Crystal & Space group & Case & Functional & Remark & Result \\
\hline
cubic BaSrHfTiO$_{6}$ & F$\bar{4}$3m & at 20 GPa & DFT-PBEsol & - & lattice parameter a 7.836 angstrom; mass density 7.556 g cm⁻³; mean NN distance 2.088 angstrom; shortest Hf nearest-neighbour distance 2.014 angstrom; longest Hf–neighbour distance in the first coordination sphere 2.014 angstrom; relative change in volume ΔV/V$_{0}$ -8.757 % \\
tetragonal Ba$_{2}$NbSnO$_{6}$ & P4/mmm & - & MACE-MPA-0 (machine-learned potential) & - & K$_{0}$ 62 GPa \\
orthorhombic TlBiCr$_{2}$O$_{6}$ & Pmm2 & on the lattice of TlBiMo2O6 & DFT-HSE06 & - & net magnetic moment μ 0.42 μB/atom \\
trigonal SnHfSi$_{2}$O$_{8}$ & P3m1 & - & DFT-PBEsol & doubtful & orientationally averaged effective hole mass (harmonic average) 2.307 m₀ \\